Calculated properties

When Fe4Ge3SiY2 in Amm2, no. 38 is calculated with r²SCAN (remark: doubtful: it relaxed to a cell whose proportions differ from the given one's by over 8%), the volume is 16.4 Å³/atom.

We ran r²SCAN on Cu4InSn in F-43m, no. 216 and found that its density of states within about 0.2 eV of the Fermi level is 0.230 states/eV per atom, its Drude plasma energy (mean over directions) is 6.322 eV and its resistivity times mean free path, ρλ (mean over directions) is 13.20 10⁻¹⁶ Ω m².